Computed values

the reaction HfH<sub>3</sub>(SH)(g) + e⁻ → HfH<sub>3</sub>⁺(g) + SH⁻(g) + e⁻ was studied in B2GP-PLYP-D3(BJ)//ωB97X-D3(BJ) (remark: not checked against measurements), where its thermochemical threshold at 0 K equals 9.51 eV.
Within r²SCAN+rVV10, a free-standing (110) film of 8 cation layers cut from monoclinic (P21/c) ZrO2 (with 1 × (O replaced by NH) on each face per 39 Å² cell) (remark: not checked against measurements) is found to have an interlayer separation Δz between cation planes 1 and 2 (plane 1 at the surface, two-face average) of 1.294 angstrom, an interlayer separation Δz between cation planes 2 and 3 (plane 1 at the surface, two-face average) of 2.262 angstrom, an interlayer separation Δz between cation planes 3 and 4 (plane 1 at the surface, two-face average) of 1.447 angstrom and an interlayer separation Δz between cation planes 4 and 5 (plane 1 at the surface, two-face average) of 2.182 angstrom.
Within ωB97X-D3(BJ), gaseous PtS2 (name: platinum disulfide) is found to have an energy of zero-point vibrations of 0.063 eV.
Within RPBE ΔSCF on r²SCAN+rVV10 geometries, an N atom (bonded to 2 C) of intact adsorbed 1,2,4-triazole on (2×2)-O/Ru(0001) (0.25 ML, hcp hollow) (adsorbed at a surface density of 0.99 × 10¹⁴ per cm²) (remark: its lab check passed, but had no case like this) is found to have an E<sub>B</sub>(N 1s) (E<sub>F</sub> = 0, calibrated to one experimental line) of 398.79 eV.
Within r2SCAN, an O atom (bonded to 1 In and 2 Ga; 3.75 Å from the defect) at an O vacancy holding one H (charge +1; as H on metal; the missing O was bonded to 2 In and 1 Ga; nearest metals In at 1.8 Å, In at 2.0 Å, Ga at 2.8 Å, In at 3.6 Å and Ga at 3.7 Å) in amorphous In-Ga mixed oxide with a molar In-to-Ga ratio of 1:1 (remark: not checked against measurements; a learned potential made the glass; includes a lasting rearrangement of the glass; without the cell's charged background, about 0.2 eV higher per unit of positive charge; with the core hole its sign may differ) is found to have a ΔE<sub>B</sub>(O 1s, initial state) with respect to the pristine-film O average of -0.23 eV and an initial-state oxygen 1s core-electron binding energy minus that of the same atom without the defect of -0.11 eV.
Within r²SCAN+rVV10, the reaction RuCp2 → C10H9Ru* + H* (by C-H scission; RuCp2 = bis(cyclopentadienyl)ruthenium) at a full inhibitor layer of ethanol (bound by EtOH → C2H5O* + ½ H2; 4.7 per nm²), less one molecule per cell, on clean (111) facet of Cu (1.48 nm² of surface per supercell) (remark: not checked against measurements; an unconfirmed saddle; the inhibitors move aside, over an unknown barrier) is found to have a saddle-point energy relative to the isolated reactants of 0.93 eV, a surface reaction barrier starting from the adsorbed state of 1.66 eV and an inhibitor-induced shift in transition-state energy (inhibited minus uninhibited surface, each at its best site) of 0.71 eV.
A C atom (in C3H9Si; bonded to 3 H and Si; one of 3 alike) of the adsorbed product of the step O-H* + SiMe3(NMe2) → O-SiMe3* + HNMe2 on dried amorphous SiO2, with strained, exposed Si and 1.4 free OH per nm² (coverage 0.69 per nm²) was studied in r²SCAN+rVV10 (remark: one small patch, and a learned potential made the glass; the surface is metastable, as it has a lower form; the product may have lower forms), where its C–H bond length equals 1.09 angstrom, its C–Si bond length equals 1.86 angstrom and its vertical offset Δz from the highest non-H atom of the pre-adsorption surface equals 2.0 angstrom.
Within HSE06 on r²SCAN+rVV10 geometries, a free-standing (001)-cut membrane of rutile-structured TiO<sub>2</sub> (P42/mnm) comprising 7 cationic layers (clean surface) (remark: not checked against measurements; these methods wrongly put other TiO2 phases below rutile) is found to have a relative energy E<sub>rel</sub> (bulk P42/mnm rutile = 0) of 595.6 meV per cation.
the aqueous cleavage of the Ge-Ge bond of GeH2(GeH3)-GeH3 (a cluster model of germanium) by HF with H3O⁺ (3 further explicit waters, etchant at 1 mol/L, its parts already together, direct path with no adduct) was studied in PBE0-D3(BJ)/SMD//B3LYP-D4 (remark: this method missed its lab check), where its Gibbs energy change ΔG for forming the prereaction complex from the separated reactants at 25 °C equals 25.9 kJ/mol, its Gibbs energy of activation Δ‡G at 25 °C referenced to the separated reactants (Ge–F bond making, Ge–Ge bond breaking, 3 hydrogen transfers) equals 178.5 kJ/mol and its Gibbs free energy change from the separated reactants to the product complex at 25 °C equals 35.5 kJ/mol.
Within PBE0-D3(BJ)//ωB97X-D3(BJ), the gas-phase dissociative electron attachment e⁻ + InMe(nPr) → InMe⁻ + nPr (remark: not checked against measurements) is found to have a thermochemical threshold at 0 K of 0.70 eV.
A Si–Sb defect pair (Si<sub>i</sub>–Sb<sub>Si</sub>) in diamond cubic silicon (charge 0, spin 1/2, about Cs symmetry, nucleus: Si with 4 Si at 2.30 to 2.36 Å, 3.69 Å from the atom with the most spin, mean of 2 alike) was studied in PBEsol on HSE06 geometries (remark: the isotropic part lacks core polarization), where its ²⁹Si isotropic hyperfine coupling constant equals -34.5 MHz and its anisotropic ²⁹Si hyperfine constant b (A∥ = a + 2b) equals -1.82 MHz.
Within r²SCAN-D4//ωB97X-D3(BJ), gaseous OsOCl2⁻ (doublet, anion of: dichlorooxoosmium) is found to have an electronic spin-state splitting E<sub>quartet</sub> − E<sub>doublet</sub> of 0.24 eV.
The reaction Cu(py)2* + 2 Cl* → Cu vacancy + CuCl2(py)2(g) (py = pyridine) at a top Cu atom (originally bonded to 4 Cl) on (001) CuCl<sub>2</sub> surface (periodic surface cell, 1.67 nm² in area) was studied in HSE06-D3(BJ)//r²SCAN+rVV10 (remark: not checked against measurements; a lower magnetic state may exist; a state may be metastable; its electronic state is in doubt), where its energy change on desorption of the etch product equals 2.41 eV.
Within PBE0-D3(BJ)//ωB97X-D3(BJ), the reactant complex of the gas-phase reaction MoH2Cp2 + SiH3NHSiH3 → MoH(N(SiH3)2)Cp2 + H2 (singlet; second reactant: a molecular model of an imide bridge; surface modeled: silicon nitride) (remark: not checked against measurements) is found to have a H(298 K) − ΣH(free reactants, 298 K) of -33.6 kJ/mol.
Within r2SCAN, an O atom (bonded to 1 Ga and 2 Zn; 3.58 Å from the defect) at an O vacancy holding two H (charge +2; as one H on metal and a hydroxyl; the missing O was bonded to 2 In and 1 Ga; nearest metals Ga at 1.9 Å, In at 2.1 Å, In at 2.2 Å, Ga at 3.2 Å and Ga at 3.2 Å) in amorphous mixed oxide of indium, gallium and zinc in the atomic proportions 1:3:2 (remark: not checked against measurements; a learned potential made the glass; without the cell's charged background, about 0.2 eV higher per unit of positive charge; with the core hole its sign may differ) is found to have a ΔE<sub>B</sub>(O 1s, initial state) with respect to the pristine-film O average of 0.27 eV and an initial-state oxygen 1s core-electron binding energy minus that of the same atom without the defect of 0.69 eV.
Within RPBE, O at the asymmetric 61.9° grain boundary (1 -5 5)/(-7 -1 1) (Σ17) in bcc Mo (lowest arrangement found, 5.64 solute atoms per nm²) (remark: not checked against measurements; a lower structure may exist) is found to have a Ē_seg per solute atom from the most stable bulk Mo site, negative if bound of -2.62 eV.
a lone Pt adatom on the bare (001) facet of tetragonal W<sub>2</sub>N (isotypic with β-Mo<sub>2</sub>N) was studied in transition-state theory on rev-vdW-DF2 (remark: the same calculation in r2SCAN+rVV10 missed its lab check on barriers; the surface is metastable, as it has a lower form), where its hopping rate per path in the second easiest direction at 25 °C equals 7.4e-18 s⁻¹, its hopping rate per path in the second easiest direction at 100 °C equals 6.5e-12 s⁻¹, its hopping rate per path in the second easiest direction at 250 °C equals 3.9e-05 s⁻¹ and its hopping rate per path in the second easiest direction at 400 °C equals 0.22 s⁻¹.
Within harmonic transition-state theory on RPBE//rev-vdW-DF2, the dissociation of adsorbed SiH<sub>3</sub>Cl into adsorbed SiH<sub>3</sub> and Cl on the Co/Si-terminated CoSi<sub>2</sub>(110) surface (remark: it probably has a faster way to split) is found to have a log10 of the reverse rate coefficient in s⁻¹ per surface site at 300 °C, for unit coverages of the reacting species of 1.8 and a log10 of the fraction of gas-phase collisions with the surface that lead to reaction at 300 °C of -10.0.
Within LAK on r²SCAN geometries, an O atom (bonded to 2 In and 1 Zn; to 3 In and 1 Zn without the defect; 2.08 Å from the defect) at interstitial H (charge -1; as a hydroxyl; nearest metals Ga at 2.4 Å, In at 2.4 Å, Zn at 2.5 Å, Zn at 2.7 Å and In at 3.1 Å) in amorphous In-Ga-Zn oxide (In:Ga:Zn = 2:2:1) (remark: such values missed their lab check; a learned potential made the glass; metals trap two of the electrons, and in HSE06 such forms are almost never as stable as charge +1; includes a lasting rearrangement of the glass) is found to have a ¹⁷O quadrupole coupling constant (C_Q) of 3.48 MHz.
Within transition-state theory on optB88-vdW//r²SCAN+rVV10, the reaction [C5H4N]* + Hf(OtBu)4 → OtBu* + [C5H4N]Hf(OtBu)3* (Hf(OtBu)4 = tetrakis(tert-butoxo)hafnium) at a full inhibitor layer of pyridine (bound by pyridine → C5H4N* + ½ H2; 4.7 per nm²), less one molecule per cell, on clean (110) facet of W (in-plane cell area 1.48 nm², pressure of the gas 10 Pa) (remark: not checked against measurements; from a constrained structure, not a true saddle; with estimated vibrations) is found to have a log10(k/s⁻¹) from the adsorbed state at 250 °C of -28.8.
The reaction N-H* + HfCp(OMe)3 → N-Hf(C5H5)(OMe)2* + MeOH (HfCp(OMe)3 = (cyclopentadienyl)trimethoxohafnium) on amorphous Si<sub>3</sub>N<sub>4</sub> film surface with NH<sub>2</sub> and NH site densities of 4.3 and 4.3 nm⁻², respectively (in-plane cell area 1.16 nm², pressure of the gas 10 Pa) was studied in transition-state theory on optB88-vdW//r²SCAN+rVV10 (remark: r2SCAN+rVV10 missed its lab check on sticking probabilities; its edge-sharing tetrahedra may be unusually reactive; one patch of a glass that a learned potential made; the slab has a lower form), where its log10(net TOF / s⁻¹) at 150 °C, without competing reactions equals 0.9, its log10(net TOF / s⁻¹) at 250 °C, without competing reactions equals 0.3, its log10(net TOF / s⁻¹) at 350 °C, without competing reactions equals -0.5 and its log10(net TOF / s⁻¹) at 450 °C, without competing reactions equals -1.1.
Within LC-ωPBE-D3(BJ)/SMD//B3LYP-D4, neutral hydrolysis of the Si–O bond in the Al silicate model cluster Si(OH)<sub>3</sub>-OAl(OH)<sub>2</sub>(H<sub>2</sub>O) in water (associative reaction in pure water with 3 more waters included explicitly) (remark: this method missed its lab check; includes the metal's uptake of water; the metal may hold too few waters; forms with a further bridge, which can be much lower, were left out) is found to have a Gibbs energy change ΔG for forming the prereaction complex from the separated reactants at 25 °C of -17.4 kJ/mol, a ΔG‡(TS1) vs. separated reactants (Si–O formation + H transfer, 25 °C) of 56.6 kJ/mol, a ΔG of the first intermediate (adduct) vs. separated reactants at 25 °C of 53.1 kJ/mol, a free energy of the second transition state (2 hydrogen transfers) with respect to the isolated reactants at 25 °C of 61.7 kJ/mol, a Gibbs free energy of the second intermediate (adduct) relative to the separated reactants at 25 °C of 43.0 kJ/mol and a ΔG(separated reactants → Si-O cleavage TS3) at 25 °C of 48.7 kJ/mol.
Within ωB97M-V//ωB97X-D3(BJ), the gas-phase dissociation Ru(CO)4(NMe3)⁺ → Ru(CO)3(NMe3)⁺ + CO (remark: not checked against measurements; far from the other functionals) is found to have a D(0 K) of 0.94 eV.
Within PBEsol, a 2-atom Pd cluster on the bare AlN(10-10) surface (best structure from the search, no reaction with the substrate) (remark: the same calculation in r2SCAN+rVV10 missed its lab check) is found to have an average adatom–adatom binding energy per atom of the cluster, isolated-adatom reference (positive = attractive) of 0.21 eV, an energy required to detach a single atom from the cluster onto the bare surface as an isolated adatom of 0.41 eV, a per-atom energy with the bulk metal as zero of 1.18 eV and a binding energy per atom relative to free atoms (positive = bound) of 3.27 eV.